Calculated properties

Crystal & Space group & System & Functional & Remark & Result \\
\hline
neutral Sb atom interacting with a neutral Tl atom in vacuum & - & lowest electronic state found, classical scattering by the repulsive part of the potential, Tl striking Sb at rest, by laboratory energy & scalar-relativistic r²SCAN & not checked against measurements & nuclear stopping cross-section S$_{n}$(E) at E = 268 eV 736 eV Å²; nuclear stopping cross-section S$_{n}$(E) at E = 804 eV 1470 eV Å²; nuclear stopping cross-section S$_{n}$(E) at E = 2679 eV 2870 eV Å²; nuclear stopping cross-section S$_{n}$(E) at E = 8036 eV 4820 eV Å² \\
dissociative electron ionisation of an isolated TiF$_{4}$(AsH$_{3}$) molecule into TiF$_{3}$(AsH$_{3}$)⁺, atomic fluorine and 2 outgoing electrons & - & - & r²SCAN-D4//ωB97X-D3(BJ) & not checked against measurements & thermochemical threshold E$_{th}$(0 K) 12.90 eV \\
initially bare wurtzite ZnO(10-10), after replacing 3.0 O per nm² by 2 Br each & - & removal of one surface atom as ZnBr2(g), 1.34 nm² cell & rev-vdW-DF2//r²SCAN+rVV10 & not checked against measurements; a rebuilt layer, which a real surface needn't reach; an upper bound & removal energy at the easiest site found, with any ligands taken from the surface 2.49 eV \\
gaseous FeBr(CO)⁺ & - & quintet, cation of: bromo(carbonyl)iron & ωB97X-D3(BJ) & - & Hirshfeld atomic charge of Fe 0.69 e; Hirshfeld atomic charge of Br -0.01 e; sum of Hirshfeld atomic charges over the CO ligand 0.33 e; Hirshfeld spin on Fe 3.68; Hirshfeld spin on Br 0.27; Hirshfeld spin population of the CO ligand 0.05 \\
cubic Laves phase PbAu$_{2}$ & - & r2SCAN structure & HSE06 + Boltzmann transport with a constant mean free path & the same calculation in r2SCAN missed its lab check & ordinary Hall coefficient R$_{0}$ in the weak-field limit at 295 K (negative for electron-like carriers) -13.5 ×10⁻¹⁰ m³/C \\
gaseous Al(iPr)Cl & - & name: chloro(isopropyl)aluminium & ωB97M-V//ωB97X-D3(BJ) & not checked against measurements & vertical IP 7.40 eV; EA_vert 1.22 eV; adiabatic electron affinity EA_ad 1.63 eV; E(neutral) − E(anion) at the anion's equilibrium geometry 1.90 eV \\
vapor-phase ligand metathesis of MoO$_{2}$I$_{2}$ with Al(CH$_{3}$)$_{3}$ giving MoO$_{2}$(CH$_{3}$)I and Al(CH$_{3}$)$_{2}$I & - & - & PW6B95-D3(BJ)//ωB97X-D3(BJ) & not checked against measurements & H(products) − H(reactants) at 298 K -30.8 kJ mol⁻¹ \\
transfer of the cyclo[C(CHCH$_{3}$)CHCHCHCHCH] ligand from Ru(cyclo[C(CHCH$_{3}$)CHCHCHCHCH])(chd)* to the Ru(10$\bar{1}$1) surface, leaving Ru(chd)* & - & chd: 1,3-cyclohexadiene & RPBE//rev-vdW-DF2 & no saddle, and the path may rise further & barrier along the proposed path, relative to the adsorbed reactant 0.49 eV \\
bare C54-TiSi2(001) & - & HfCl4 adsorbed on a full inhibitor layer of 3-hexyne (bound by hexyne → C6H9* + H*; 2.6 per nm²), less one molecule per cell,, 1.57 nm² cell, gas at 10 Pa & transition-state theory on rev-vdW-DF2//r²SCAN+rVV10 & not checked against measurements; the slab has a lower form; with estimated vibrations & log₁₀ of the equilibrium fractional surface coverage of the undissociated molecule at 250 °C, reactions excluded 0.0 \\
chlorinated m-HfO$_{2}$($\bar{1}$11) with 9.2 Cl/nm² & - & ligand transfer Cl* + HCOOH → HCOO* + HCl, which hands HCOO to a top Hf atom (originally bonded to 4 O and 3 Cl), 1.31 nm² cell & r²SCAN+rVV10 & not checked against measurements; includes the strain of a crowded layer & adsorption energy E$_{ads}$ prior to reaction, with negative values for exothermic adsorption -0.51 eV \\
the gas-phase dissociative ionization e⁻ + BBr3(PMe3) → BBr2(PMe3) + Br⁺ + 2 e⁻ & - & - & B2GP-PLYP-D3(BJ)//ωB97X-D3(BJ) & not checked against measurements & thermochemical threshold E$_{th}$(0 K) 15.59 eV \\
chlorine substituting for oxygen in amorphous indium gallium zinc oxide (In:Ga:Zn = 1:2:1) & - & at an O site originally bonded to Ga at 1.84 Å, Zn at 1.88 Å, Ga at 1.88 Å, Fermi level at the conduction band minimum, against ½Cl2 and ½O2 & r2SCAN & a learned potential made the glass; not checked against measurements; one site in one model; may include the glass's own relaxation; in a larger cell the conduction band may take its electrons; the ion has left its site, so it's more like an interstitial near a neutral vacancy; includes a lasting rearrangement of the glass & defect formation energy E^f[X^q] for q = -1 4.01 eV \\
tantalum boride (Ta$_{5}$B$_{6}$) & No. 65 & - & rev-vdW-DF2 & - & ω$_{max}$ (no LO–TO splitting) 772 cm^-1; zero-point vibrational energy (ZPVE) 0.073 eV per atom; phonon entropy at 298 K per mole of formula units 198.5 J/(mol K) \\
amorphous In-Ga oxide (In:Ga = 1:5) & - & O atom (bonded to 1 In and 2 Ga at 1.86 to 2.15 Å), defect-free, quenched sample 1 & r2SCAN & such values missed their lab check; a learned potential made the glass & NQCC C_Q for ¹⁷O 6.69 MHz; EFG asymmetry parameter η 0.34 \\
rutile-phase TiO$_{2}$ & - & (110) film clamped to the lattice of MoO2, space group Imma, the ideal rutile cell's axes a ≤ b, single domain at 0 K and fixed strain & r²SCAN+rVV10 with PBEsol's Born charges and ε∞ & this method missed its lab check; undoped rutile TiO2 comes out much too soft & isotropic average of the static dielectric tensor 64.7; zero-frequency dielectric constant for E ⊥ film plane 68.8; ε$_{s}$ along a 53.0; static permittivity in the b direction 53.0; static dielectric constant along c 88.2 \\
gas-phase reaction Zr(NEtMe)4 → ZrH(NEtMe)3 + MeN=CHMe & - & - & ωB97M(2)//PBE0-D3(BJ) & not checked against measurements & molar enthalpy of reaction, Δ_rH_m, at 298 K 164.1 kJ mol⁻¹ \\
tetragonal magnesium difluoride & - & silicon interstitial defect (Si$_{\mathrm{i}}$) & r²SCAN with HSE06 band edges & a lower state may be missing; a charge may not be stable; an unsure finite-size correction; the host's gap may be too narrow & (2-/3-) triple acceptor level above the valence band 9.27 eV; (2-/3-) triple acceptor level below the conduction band 0.20 eV \\
bare alpha-Al$_{2}$O$_{3}$(0001) & - & reaction Al(acnac)* + Hacnac(g) → Al(acnac)2* + H* (on O) (acnac = 4-iminopent-2-en-2-olate) at a top Al atom (originally bonded to 3 O), 1.37 nm² cell & HSE06-D3(BJ)//r²SCAN+rVV10 & not checked against measurements; a state may be metastable; crowded by its periodic images & energy of reaction for ligand uptake -2.64 eV \\
conversion of surface-bound cyclo[C(CHCH)CCHCHCHCH] to cyclo[C(CHCH)CCCHCHCH] by O adatoms, with OH* as co-product, on Mo(321) & - & - & harmonic transition-state theory on rev-vdW-DF2 & this method missed its lab check on barriers & lg(k$_{f}$/s⁻¹) at 200 °C, site-normalised, unit coverages 2.7; lg(k$_{f}$/s⁻¹) at 300 °C, site-normalised, unit coverages 4.5; lg(k$_{f}$/s⁻¹) at 400 °C, site-normalised, unit coverages 5.8; log10(k$_{rev}$/s⁻¹) at 300 °C, per site at unit coverages 2.7 \\
rutile tin(IV) oxide & No. 136 & As$_{\mathrm{i}}$ diffusion, path: the lowest for long-range travel, charge +3 & r2SCAN & depends on the cell's size; not checked against measurements & migration barrier E$_{m}$ 1.63 eV \\
neutral Na atom interacting with a neutral Ca atom in vacuum & - & lowest electronic state found, the interaction energy over the bare nuclei's repulsion & scalar-relativistic r²SCAN & not checked against measurements & V(r)/[Z₁Z₂e²/(4πε₀r)] at a separation of 1.5 Å 0.00504; V(r)/[Z₁Z₂e²/(4πε₀r)] at a separation of 1.6 Å 0.00390; V(r)/[Z₁Z₂e²/(4πε₀r)] at a separation of 1.8 Å 0.00248; V(r)/[Z₁Z₂e²/(4πε₀r)] at a separation of 2 Å 0.00169; V(r)/[Z₁Z₂e²/(4πε₀r)] at a separation of 2.2 Å 0.00119; V(r)/[Z₁Z₂e²/(4πε₀r)] at a separation of 2.4 Å 0.000843 \\
bare (111)-oriented aluminum surface & - & intact adsorbed H2O, coverage 0.91 per nm² & r²SCAN on r²SCAN+rVV10 geometries & - & surface work function in the presence of the adsorbate 3.56 eV \\
amorphous mixed oxide of indium, gallium and zinc in the atomic proportions 4:1:1 & - & O atom (bonded to 4 In; 2.74 Å from the defect) at an O vacancy holding one H (charge -1; as H on metal; the missing O was bonded to 2 In and 1 Ga; nearest metals In at 1.7 Å, In at 1.8 Å, In at 2.1 Å, In at 3.0 Å and In at 3.6 Å) & r2SCAN & such values missed their lab check; a learned potential made the glass; it may ionize in a larger cell; metals trap two of the electrons, and in HSE06 such forms are almost never as stable as charge +1 & NQCC C_Q for ¹⁷O 3.19 MHz; EFG asymmetry parameter η 0.76 \\
α-cristobalite SiO2(101) with 4.9 single silanols per nm² & - & O atom (in C6H20HfN3O3Sn; bonded to H and Hf; one of 2 alike) of the adsorbed product of the step Hf-O-H* + Sn(NMe2)4 → Hf-O-Sn(NMe2)3* + HNMe2 (earlier: HfCl4 binds at O-H and loses Cl as HCl, then H2O replaces the grafted group's Cl with OH, releasing HCl (three times)), coverage 0.61 per nm² & r²SCAN+rVV10 & the product may have lower forms & internuclear distance of the oxygen-hydrogen bond 0.96 angstrom; internuclear distance of the oxygen-hafnium bond 1.94 angstrom; vertical distance above the highest heavy atom of the adsorbate-free surface 2.7 angstrom \\
HfAl$_{2}$O$_{5}$ (amorphous) & - & reaction Al-O + H2O → Al-OH + H-O of one molecule with one Al-O bond, at one 1.75 Å bond picked as typical, with the attacked Al bonded to 4 O, and the leaving O to 1 Al and 2 Hf at angles of 96° and 126° to the bond & r²SCAN on r²SCAN+rVV10 geometries & not checked against measurements; a learned potential made the glass; other bonds change too; the search is unsure in glasses with a metal; includes a lasting rearrangement of the glass & ΔE(free molecule + empty glass → pre-reaction complex) 0.80 eV \\
amorphous Si$_{3}$N$_{4}$ with 4.3 NH$_{2}$ and 4.3 NH per 100 Å² of surface & - & GeCl4 adsorbed, 1.16 nm² cell, gas at 10 Pa & transition-state theory on rev-vdW-DF2//r²SCAN+rVV10 & not checked against measurements; includes a surface proton's move; one patch of a glass that a learned potential made; the slab has a lower form & log₁₀ of the equilibrium fractional surface coverage of the undissociated molecule at 250 °C, reactions excluded -4.1 \\
gas-phase dissociative ionization e⁻ + SnMe(OMe) → SnMe⁺ + OCH3 + 2 e⁻ & - & - & ωB97M-V//ωB97X-D3(BJ) & not checked against measurements & thermochemical threshold E$_{th}$(0 K) 10.04 eV \\
(Al, Ta)-codoped t-Hf$_{0.5}$Zr$_{0.5}$O$_{2}$ (P42/nmc) with dopants on 3.12% and 3.12% of cation sites, respectively & - & stress-free, one quasi-random Hf15Zr15AlTaO64 cell & HSE06 on r²SCAN+rVV10 geometries & not checked against measurements & computed band-gap energy (counting any defect levels) 5.6 eV \\
zinc-blende boron monophosphide & No. 216 & carbon substituting for boron (C$_{\mathrm{B}}$), neutral, 1 unpaired electron & r2SCAN & sensitive to a small gap between the defect's levels & C self-force constant (same in all directions) 17.3 eV/Å² \\
clean TiN(100) surface & - & reaction aniline → C6H6N* + H* (by C-H scission, with the H going to the surface's N), 1.16 nm² cell & optB88-vdW//r²SCAN+rVV10 & not checked against measurements & reaction energy with the products still adsorbed, referenced to the separated reactants 0.09 eV \\
boron nitride & No. 216 & Ti$_{\mathrm{i}}$ diffusion, path: the lowest for long-range travel, charge +2 & PBEsol & a rival form or path lies close; not checked against measurements & volume of migration, defined as +∂E$_{m}$/∂p 0.3 Å³; rate of change of the diffusion barrier with equibiaxial tensile strain in the (001) plane, lowest value over orientations -71 meV/%; dE_m/dε for in-plane biaxial strain, (001) plane (ε > 0 in tension, max. over orientations) 102 meV/%; minimum strain derivative of the migration barrier over orientations, uniaxial stress along [110] (tensile strain positive) -82 meV/%; max. dE_m/dε over orientations (uniaxial stress ∥ [110], tensile ε > 0) 158 meV/% \\
interstitial fluorine at the (110) twin boundary in NiSi (MnP structure type) & - & one solute atom per 0.68 nm² & PBEsol & not checked against measurements & lowest segregation energy relative to an interstitial site in bulk NiSi (negative = favored) -0.92 eV \\